Computed values

La2Pd2O5 (space group P42/m), temperature: 300, mass of: O, mass: 40.0 | Boltzmann equation in r2SCAN, with O's mass set to 40 | share of κ_lat due to interband phonon tunnelling at 300 K (r2SCAN, Boltzmann equation, mass substitution on one element): 4.41 % | four-phonon contribution to the total scattering rate of heat-carrying phonons at 300 K with one element's mass modified (BTE, r2SCAN): 3.9 % | mean free path above which phonons carry half of the heat at 300 K (Boltzmann transport equation, r²SCAN, altered mass for one element): 44.4 nm | a-axis lattice thermal conductivity κ_lat at 300 K with mass substitution on one element (r2SCAN, phonon BTE): 5.72 W m⁻¹ K⁻¹ | κl,b (300 K, BTE, r2SCAN, mass substitution on one element): 5.72 W m⁻¹ K⁻¹ | phonon thermal conductivity in the c direction at 300 K from the BTE with r2SCAN force constants and one element assigned a different mass: 7.92 W m⁻¹ K⁻¹
LN-type zinc metatitanate | r2SCAN | calculated bandgap: 3.3 eV; vs observed: ZnTiO3 (R-3): band gap = 3.1 eV
Zr3B4 (space group Immm) | r2SCAN, harmonic | maximum phonon frequency (r2SCAN): 696 1/cm | DFT (r2SCAN) frequency of the lowest-lying period-doubling lattice mode (imaginary taken as negative): 108 1/cm | band-edge frequency ratio f_upper/f_lower of the first phononic bandgap calculated with r2SCAN (1 if no gap exists): 1.49 | r2SCAN harmonic volumetric specific heat at 298 K: 2.472 MJ/(m³·K)
Ag5Te3 (space group I4/mcm), (100)-oriented surface | r2SCAN+rVV10 | surface energy σ: 0.4 J/m^2
Cu6Zn3Sn3Se4S8 (space group Cm) | Boltzmann equation in r2SCAN | ratio of largest to smallest principal lattice thermal conductivity at 300 K from the phonon Boltzmann equation at the r²SCAN level: 1.29 | minimum principal component of κph(300 K) from the BTE at the r²SCAN level: 5.96 W m⁻¹ K⁻¹ | mean relative spectral width of the phonon modes at 300 K from Boltzmann transport theory at the r²SCAN level: 2.33 % | avg. lattice thermal conductivity (LTC) at 300 K with the r2SCAN meta-GGA: 6.79 W m⁻¹ K⁻¹
NaC6 (space group P6/mmm) | r2SCAN | shear modulus μ: 93 GPa | Young's modulus: 224 GPa
orthorhombic ZnSiN2 (space group Pna21) | DD-r2SCANH with spin-orbit coupling | lowest direct band-to-band transition energy minus band gap in DD-r2SCANH: 0.31 eV
strontium tellurate (space group Pbcn) | G0W0 with the Bethe-Salpeter equation (from r2SCAN) | calculated G0W0+BSE optical gap: 4.47 eV | G0W0-BSE energy of the first direct exciton: 4.48 eV | Eb (lowest singlet exciton, G0W0 QP levels): 0.93 eV
Sr2SiS4 (space group P21) | r2SCAN | ion-clamped dielectric constant (r²SCAN): 4.34
CaCuAl4 (space group Cmcm), (010)-oriented surface | r2SCAN+rVV10 | work function: 4.1 eV
Rb2Sn2S3 (space group P21/c), temperature: 600, bands: hse06, carriers: holes, doping: 19 | strained cells' stresses (r2SCAN+rVV10) | longitudinal elastic stiffness given to AMSET: 29 GPa
Li5Sn (space group P6/mmm) | r2SCAN | superconducting gap variation over the Fermi surface (r2SCAN): 54 % | intrinsic coherence length ξ0 from r²SCAN: 340 nm | clean-limit London penetration depth (r2SCAN): 54 nm | electron–phonon coupling constant times mean square phonon energy in r2SCAN: 343 meV² | logarithmic moment ω_log of the Eliashberg spectral function at the r2SCAN level: 17.8 meV
AlB2-type ZrB2 (space group P6/mmm), (11-20) surface | r2SCAN | surface energy σ: 3.6 J/m^2
CrPSe2S2 (space group C2/m) | r2SCAN+rVV10 | net magnetic moment μ: 0.0 Bohr magnetons per atom
Ti5O2 (space group C2/c) | r2SCAN with spin-orbit coupling | r²SCAN bandgap Eg with SOC: 0.00 eV
Zn2InGaO5 (space group P63/mmc) | r2SCAN | bulk elastic modulus: 173 GPa
Ho3GeSe2 (space group Immm) | r2SCAN | cell volume per atom: 24 Å3/atom
AgAl3As2Te2 (space group P-4m2) | r2SCAN+rVV10 | net magnetic moment μ: 0.0 Bohr magnetons per atom
Mn4RuAl5 (space group Pmmm) | r2SCAN | net magnetic moment μ: 0.0 Bohr magnetons per atom
Tb2Pt3Al5 (space group Cmc21) | r2SCAN with the coupling to phonons | electronic heat capacity coefficient γel (r2SCAN functional): 15.34 mJ/(mol K²)
Sc7P3 (space group P63mc), (10-11)-oriented surface | r2SCAN+rVV10 | surface energy σ: 1.5 J/m^2
SrRh2Ga5 (space group Immm) | r2SCAN | line resistivity at 8 nm linewidth and 300 K (square cross-section, r2SCAN with any spin-orbit coupling correction): 47.3 μΩ cm | electron momentum relaxation time at 300 K (Drude model): 4.64 fs | Ziman resistivity ρe-ph at T = 77 K (r²SCAN plus SOC correction, if any): 9.36 μΩ cm | Drude plasma frequency calculated with r2SCAN: 4.93 eV | relative increase in electron-phonon resistivity with temperature at 300 K in r²SCAN (spin-orbit correction included, if any): 0.343 % per K | maximum-to-minimum directional resistivity ratio from r2SCAN with any spin-orbit coupling correction: 1.46
K2SnTe3 (space group Cmce) | r2SCAN+rVV10 | κph,a (300 K, r2SCAN BTE): 0.53 W m⁻¹ K⁻¹ | lattice thermal conductivity along the b axis at 300 K (BTE, r2SCAN): 0.69 W m⁻¹ K⁻¹ | κL along c at 300 K (r2SCAN-BTE): 0.71 W m⁻¹ K⁻¹ | κ-weighted median phonon MFP (r2SCAN, BTE, 300 K): 20.1 nm | isotope-pure κph at T = 300 K, averaged over directions (BTE, r2SCAN): 0.65 W m⁻¹ K⁻¹ | four-phonon scattering fraction for heat-carrying modes at 300 K from the Boltzmann transport equation with r2SCAN: 7.0 %
Zr3AlC (space group P4/mbm), spin-orbit: if heavy | phonons alone in r2SCAN, at 300 K | r2SCAN electron-phonon resistivity at 300 K, SOC-corrected where applicable: 37.86 μΩ cm | r2SCAN electron mean free path at 300 K, including any spin-orbit correction: 6.2 nm
MnFeAl (space group P-3m1), non-spin-polarized | r2SCAN+rVV10 | cell volume per atom: 11 Å3/atom
Y4Cu2Cd3 (space group P2/m) | r2SCAN | cell volume per atom: 23 Å3/atom
In2Ga4O9 (space group P-3c1), (10-13) surface | r2SCAN | surface energy σ: 1.4 J/m^2
clinopyroxene SrMnGe2O6 | r2SCAN+U | maximum atomic magnetic moment μ_max: 4.25 Bohr magnetons | Js: 0.00 T | min(E_non-FM) − EFM: -5 meV per magnetic atom
TlBrF (space group P4/mbm) | HSE06 | calculated minimum direct energy gap: 2.96 eV
TiSi2O6 (space group C2/c), (100)-oriented surface | r2SCAN | surface energy σ: 0.8 J/m^2
Co2MnSn (space group Fm-3m) | r2SCAN | calculated density: 9.18 g cm⁻³ | signed distance to the hull of all other phases (positive above): -14 meV atom⁻¹ | energy of cohesion: 4.09 eV atom⁻¹ | electronic DOS g(EF): 0.39 per eV per atom
TlLaS2 (space group R-3m) | HSE06 | calculated minimum direct energy gap: 3.23 eV